With r2SCAN+rVV10, we obtain for a free-standing (101) slab of tetragonal (P42/nmc) ZrO2 with 5 cation layers (indexed on a 3.6 × 3.6 × 5.2 Å cell, with 4 × (O replaced by NH) on each face per 45 Å² cell) (remark: not checked against measurements; sensitive to the arrangement of H) an average M–N_4c bond length at the lower-vacuum-level surface of 2.13 angstrom, a mean net Bader charge of N with 4 nearest-neighbor cations at the face with the lower E_vac of -1.67 e, an average cation–NH2 bond length for NH2 coordinated to 2 cations on the lower-vacuum-level face of 2.35 angstrom, a mean Bader charge on NH2 coordinated to 2 cations on the lower-vacuum-level side of -0.66 e, an average M–O_3c bond length at the lower-vacuum-level surface of 2.16 angstrom and a mean net Bader charge of O with 3 nearest-neighbor cations at the face with the lower E_vac of -1.35 e.